DFT results

When Pd3AuIn (Cmcm) is calculated with GGA-PBEsol, the B0 is 159 GPa.